YCuAl2 (space group Cmcm)
functional: HSE06
density of states within about 0.2 eV of the Fermi level: 0.297 states/eV per atom

InGaBAlP4 (space group Pm), uniaxially strained by -2.4% along [001]
functional: MACE-MPA-0 (machine-learned potential)
energy relative to the unstrained cell: 4.126 meV/atom
uniaxial stress, positive in tension: -2.745 GPa

Zn2SnSiAs4 (space group I-42m), at 1 GPa
functional: r²SCAN
remark: without LO-TO splitting
highest zone-center phonon frequency: 415 cm⁻¹

Ga2SSe2 (space group Imm2)
functional: PET-OMAD-S (machine-learned potential)
volume: 23.5 Å³ per atom